DFT results

[r²SCAN+rVV10//rev-vdW-DF2] O2* → 2 O* on O-precovered Ru(0001) (11.8 O/nm²), periodic surface cell of 1.02 square nanometres (remark: not checked against measurements): reaction energy (each species adsorbed separately) = -2.84 eV
[RPBE//r²SCAN+rVV10] Mo(110) with 3.6 Br per nm² on its terrace, etch step *MoBr2 + *Br → MoBr3(g) (the Mo is an adatom, and takes Br from the terrace), 1.12 nm² cell (remark: not checked against measurements; other bonds change too; the open-shell product is less sure): reaction energy (to the separated products) = 4.30 eV, desorption energy of the gaseous product = 3.69 eV, desorption energy of the gaseous product (from its lowest adsorbed form found) = 3.80 eV